DFT results

Within r²SCAN, RaNbF6 (C2/m) is found to have a site-averaged Nb spin moment (incl. induced contributions) of 1 μB.
Within r²SCAN, PbRu(PO₄)₂ (No. 12) is found to have a site-averaged Ru spin moment (incl. induced contributions) of 2 μB.
Rb2BaCr3F12 (R-3m) was studied in r²SCAN, where its site-averaged Cr spin moment (incl. induced contributions) equals 3.32 μB.
AuGeF₆ (No. 2) was studied in r2SCAN+rVV10, where its site-averaged Au spin moment (incl. induced contributions) equals 1 μB.
BaCoOS (No. 63) was studied in r²SCAN, where its site-averaged Co spin moment (incl. induced contributions) equals 3 μB.
Na2Li2TcO4 (C2/m) was studied in r²SCAN, where its site-averaged Tc spin moment (incl. induced contributions) equals 3 μB.
Ba₃FeO₅ (No. 62) was studied in r2SCAN+U, where its site-averaged Fe spin moment (incl. induced contributions) equals 4 μB.
Within r2SCAN+U, NiMnO2(OH) (Cmc21) is found to have a site-averaged Ni spin moment (incl. induced contributions) of 2 μB and a site-averaged Mn spin moment (incl. induced contributions) of 4 μB.
Na₂TcF₆ (No. 164) was studied in r²SCAN, where its site-averaged Tc spin moment (incl. induced contributions) equals 3 μB.
V4CrMn5 (P4/mmm) was studied in r²SCAN (remark: may be wrong, to judge by measurements), where its site-averaged Cr spin moment (incl. induced contributions) equals 3.21 μB.
Within r2SCAN+U, BaMnF₆ (No. 166) is found to have a site-averaged Mn spin moment (incl. induced contributions) of 3 μB.
Within r²SCAN, La₂CoNi₃ (No. 166) (remark: With all its spins parallel, the crystal lies 32 meV per spin above this order in r2SCAN, which is far more than in the model. So its spins don't follow the model, and none of these values can be relied on) is found to have a site-averaged Co spin moment (incl. induced contributions) of 0.99 μB.